First-principles data

CaYGaO4 (I4mm)
functional: PBE0@PBE
calculated band gap: 6.31 eV

LiGaSe2 (Pna21)
functional: SevenNet-l3i5+D3(BJ) (machine-learned potential)
formation energy: -0.91 eV per atom